DFT results

PBEsol ΔSCF on r²SCAN+rVV10 geometries predicts that a surface Al atom (bonded to 6 Ru and 4 Al, and to Cl of the adsorbate; level with the adsorbate-free surface's top heavy atom; one of 2 alike) beside reacted SnCl4 (split into Cl2Sn (on Ru) and 2 × Cl (on Al and Ru)) on clean RuAl(110) (surface coverage 1.00 nm⁻²) (remark: its lab check passed, but had no case like this; its calibration, in a metal, may not carry over; other products may be lower) has an Al 2p3/2 binding energy (referenced to the Fermi level, calibrated to one measured line) of 72.35 eV.
detailed balance with unit sticking on r²SCAN+rVV10//rev-vdW-DF2 predicts that adsorbed SiCl$_2$I$_2$ on Si-terminated tetragonal MoSi$_2$(112) (remark: the same calculation in rev-vdW-DF2 missed its lab check on binding energies; an adsorbate has partly split) has a log10 of the rate constant for desorption in s⁻¹ at 200 °C of 8.9, a log10 of the rate constant for desorption in s⁻¹ at 300 °C of 10.1 and a log10 of the rate constant for desorption in s⁻¹ at 400 °C of 10.9.
r²SCAN-D4//ωB97X-D3(BJ) gives the gas-phase dissociative ionization e⁻ + HfCl3(StBu) → HfCl2(StBu)⁺ (rearranged) + Cl + 2 e⁻ (remark: not checked against measurements) a 0 K thermochemical limit for the reaction of 11.66 eV.
r²SCAN+rVV10//rev-vdW-DF2 predicts that bond scission in Mo(NH₂)(CO)₅* to give Mo(CO)₅* and NH₂* on a β-Mo₂N(001) slab terminated by Mo and N atoms (remark: the same calculation in rev-vdW-DF2 missed its lab check) has an E$_{TS}$ − E$_{IS}$, with the adsorbed reactant as initial state of 1.21 eV.
HSE06 on r²SCAN geometries predicts that a Zn atom (neighbours O at 1.93, 1.95 and 1.98 Å; nearest metal Zn at 2.85 Å; 1.58 Å from the defect) at an O vacancy (charge +1; the missing O was bonded to 1 In and 3 Zn; nearest metals Zn at 1.6 Å, In at 2.1 Å, Zn at 2.1 Å, Zn at 2.5 Å and Zn at 3.1 Å) in a-InZnO (In:Zn = 1:3) (remark: not checked against measurements; a learned potential made the glass; it may ionize in a larger cell; the isotropic part lacks core polarization; this form is never the stable one in HSE06) has an isotropic HFCC of ⁶⁷Zn of 158 MHz, a ⁶⁷Zn hyperfine coupling A$_{xx}$ (smallest-magnitude principal value) of 150 MHz, an intermediate-magnitude principal value of the ⁶⁷Zn hyperfine tensor of 151 MHz and a principal value of A(⁶⁷Zn) with the largest magnitude of 172 MHz.
DD-r²SCAN predicts that a vanadium dopant on a silicon site in α-quartz O$_2$Si (total magnetic moment 0 μB for q = +1 and 1 μB for q = 0) (remark: such barriers missed their lab check, and real ones can be far lower) has a classical barrier for hole capture at charge state 0 (configuration-coordinate diagram) of 1.22 eV and a hole capture barrier from Marcus theory (initial charge state 0) of 1.07 eV.
RPBE//rev-vdW-DF2 gives the reaction Mo(PhEt)* + O* → Mo(cyclo[C(CHCH3)CHCHCHCHCH])* + OH* on Mo(111) (PhEt: ethylbenzene) (remark: this method puts whole depositions too far uphill) a reaction energy with each species adsorbed separately of 0.36 eV.
scalar-relativistic LDA predicts that an isolated neutral Be–F atom pair (lowest potential curve found, separated-atom asymptote set to zero) (remark: not checked against measurements) has an interaction potential at an internuclear distance of 0.05 Å of 7544.3 eV, an interaction potential at an internuclear distance of 0.07 Å of 4845.6 eV, an interaction potential at an internuclear distance of 0.1 Å of 2925.1 eV, an interaction potential at an internuclear distance of 0.125 Å of 2073.4 eV, an interaction potential at an internuclear distance of 0.15 Å of 1529.1 eV and an interaction potential at an internuclear distance of 0.2 Å of 897.1 eV.
r²SCAN on PBEsol geometries predicts that antisite disorder in AlPd (P2$_1$3) (degree of long-range order η = 0.00, 1 for perfect order, 0 for a random alloy) (remark: the lattice partly rebuilt itself on relaxing; a cell changed shape, which a film might not allow) has an approximate percentage of the projected density of states at E$_F$ on Al atoms of 17 % and an approximate percentage of the projected density of states at E$_F$ on Pd atoms of 83 %.
HSE06 ΔSCF on r²SCAN+rVV10 geometries gives a surface Hf atom (bonded to 5 O; 0.9 Å below the surface's top heavy atom; one of 4 alike) of bare (001) surface of monoclinic HfO$_2$ (remark: its lab check passed, but had no case like this; the surface is metastable, as it has a lower form; its calibration, in a metal, may not carry over; less sure for a transition metal in a compound) a Hf 4f7/2 core ionization energy (vacuum-level reference, calibrated using one measured peak) of 22.15 eV.
binary-encounter-Bethe (BEB) theory on Hartree-Fock orbitals with an ωB97M-V threshold gives gaseous AlCl(NiPr2) (name: chloro(diisopropylamido)aluminium) (remark: not checked against measurements) a total electron ionization cross section at 50 eV of 22.4 Å², a total electron ionization cross section at 70 eV of 23.7 Å², a total electron ionization cross section at 100 eV of 22.9 Å², a total electron ionization cross section at 200 eV of 18.0 Å², a total electron ionization cross section at 500 eV of 10.4 Å² and a total electron ionization cross section at 1000 eV of 6.29 Å².
PBEsol gives α-PbO2-type TiO2 with 4 Y for Ti and 2 O vacancies in 8 formula units (most stable of the configurations tested, unstressed) (remark: the same calculation in r2SCAN+rVV10 missed its lab check; the rutile cell is probably only metastable; the α-PbO2-type cell is probably only metastable; these methods wrongly put other TiO2 phases below rutile; the α-PbO2-type cell's phonons weren't tested) an energy difference ΔE relative to the rutile structure of -22.5 meV per formula unit.
r²SCAN-D4//ωB97X-D3(BJ) gives the dissociative (e,2e) reaction of gas-phase GeH(CF$_3$) leading to atomic H and rearranged Ge(CF$_3$)⁺ (remark: not checked against measurements) a 0 K thermochemical limit for the reaction of 10.21 eV.
PBEsol on r²SCAN+rVV10 geometries gives a free-standing (01-11) film of 6 cation layers cut from hexagonal (P-3m1) La2O3 (indexed on a 3.9 × 3.9 × 6.1 Å cell, 2×1 cell, with 3 × (O replaced by NH) on each face per 55 Å² cell) (remark: not checked against measurements) a surface formation energy (mean of both faces, relative to the crystal and free NH3 and H2O at 0 K) of 2.01 J/m2, an energy relative to the bulk hexagonal (P-3m1) phase and free NH3 and H2O at 0 K of 571.3 meV per cation and an energy of reaction of the bare film with NH$_3$ to release H$_2$O, per O replaced by NH (exothermic if negative) of 1.465 eV.
ωB97M-V//ωB97X-D3(BJ) predicts that the gas-phase DI channel e⁻ + HfOBr$_2$ → 2e⁻ + HfBr$_2$⁺ + O (remark: not checked against measurements) has a 0 K thermochemical limit for the reaction of 14.73 eV.
r2SCAN gives an In atom (bonded to 5 O; 2.70 Å from the defect) at an O vacancy (charge 0; the missing O was bonded to 4 In; nearest metals In at 1.7 Å, In at 2.3 Å, In at 2.6 Å, In at 2.7 Å and Ga at 3.4 Å) in amorphous In-Ga-Zn oxide (In:Ga:Zn = 10:1:1) (remark: not checked against measurements; a learned potential made the glass; it may ionize in a larger cell; with the core hole its sign may differ) an initial-state ΔBE(In 1s) vs. the In mean in the defect-free film of 0.27 eV and a ΔE$_B$(In 1s, initial state) with respect to the same site in the defect-free cell of 0.22 eV.
rev-vdW-DF2 predicts that splitting of SiCl$_2$CH$_3$* into co-products CH$_3$* and SiCl$_2$* on the (0001) face of ruthenium (remark: not checked against measurements) has a reaction energy with each species adsorbed separately of -0.07 eV.
transition-state theory on HSE06-D3(BJ)//r²SCAN+rVV10 gives the reaction C5HF6O2* + H* → Hhfac at a full inhibitor layer of hexafluoroacetylacetone (enol) (bound by Hhfac + OH* → C5HO2F6* + H2O; 2.7 per nm²) on a-Al$_2$O$_3$ (7.2 OH/nm²) (slab cell with a surface area of 1.11 nm²) (remark: r2SCAN+rVV10 missed its lab check on layers' densities and losses; one patch of a glass that a learned potential made; the slab has a lower form) an Arrhenius E$_a$,fwd at 250 °C of 1.08 eV, a log10(k$_f$/s⁻¹) at 250 °C of 3.0 and a log10 of the backward rate constant (s⁻¹) at 250 °C of 12.4.
r²SCAN+rVV10 predicts that polar orthorhombic (Pca21) HfO2 with Nb on 6.25% of the cation sites and N on 3.12% of the anion sites (stress-free, one quasi-random Hf30Nb2O62N2 cell, uniform polarization reversal with oxygen crossing the cation planes, through Pbcm) has an average anion displacement relative to the cations of 0.684 Å and a path-averaged Z* per anion of -2.04 e.
r²SCAN+rVV10 predicts that perovskite BaTiO3 ((110) film at +2% biaxial strain, space group Cm) (remark: not checked against measurements) has a strain energy E$_{strain}$ relative to the zero-stress cell of 39.7 meV per formula unit and an average in-plane stress (tensile positive) of 4.8 GPa.
LAK + Boltzmann transport with a constant mean free path gives Cu$_2$LaSn$_2$ (P4/nmm) (DFT-r2SCAN optimised crystal structure) (remark: not checked against measurements) a three-axis-averaged transverse orbital Δρ/ρ(0) at Bℓ = 100 T nm (ℓ the mean free path) of 4.0 %, a three-axis-averaged transverse orbital Δρ/ρ(0) at Bℓ = 1000 T nm (ℓ the mean free path) of 69 %, a longitudinal orbital magnetoresistance Δρ/ρ at Bℓ = 100 T nm, averaged over three axes of 2.2 % and a longitudinal orbital magnetoresistance Δρ/ρ at Bℓ = 1000 T nm, averaged over three axes of 32 %.
CCSD(T)//PBE0-D3(BJ) predicts that the gas-phase reaction MoO2I → MoOI + O (remark: not checked against measurements) has a Δ$_r$H(298 K) of 606.0 kJ/mol.
PBE0-D3(BJ)//ωB97X-D3(BJ) predicts that the gas-phase ion-pair formation e⁻ + GeMe3(SiMe3) → GeMe3⁻ + SiMe3⁺ + e⁻ (remark: not checked against measurements) has a 0 K thermochemical limit for the reaction of 8.29 eV.
HSE06 gives an iron interstitial in β-N$_4$Si$_3$ (charge 0, spin 1, about S6 symmetry, nucleus: N with 3 Si at 1.73 Å, 4.44 Å from the atom with the most spin, mean of 6 alike) a smallest-magnitude principal value of the ¹⁴N hyperfine tensor of -0.43 MHz, a ¹⁴N A-tensor eigenvalue of intermediate magnitude of -0.59 MHz, a ¹⁴N HFC tensor principal value of greatest magnitude of -0.61 MHz and a core-polarization contribution to the ¹⁴N isotropic hyperfine coupling constant of 0.00 MHz.